Computed values

1. SnIn2ZnO6 in Ibca, partner: Ag(001): r2SCAN meta-GGA work of adhesion Wad on Ag(001) (r2SCAN) 0.76 J m-2, Wad/W_coh with Ag(001) (r2SCAN) 0.38, interface energy γ_int with the (001) face of silver from r²SCAN 1.25 J m-2
2. zircon-type ScVO4 in I41/amd: r2SCAN meta-GGA work of adhesion Wad on Ag(001) (r2SCAN) 0.33 J m-2, interface energy γ_int with the (001) face of silver from r²SCAN 1.31 J m-2, Wad/W_coh with Ag(001) (r2SCAN) 0.17
3. Sc2OSe2 in C2/m, partner: Ag(001), face: (0 1 0): r2SCAN meta-GGA work of adhesion Wad on Ag(001) (r2SCAN) 0.56 J m-2, Wad/W_coh with Ag(001) (r2SCAN) 0.28, interface energy γ_int with the (001) face of silver from r²SCAN 0.99 J m-2
4. scandium tellurate in P321: r2SCAN meta-GGA work of adhesion Wad on Ag(001) (r2SCAN) 1.01 J m-2, interface energy γ_int with the (001) face of silver from r²SCAN 1.48 J m-2, Wad/W_coh with Ag(001) (r2SCAN) 0.51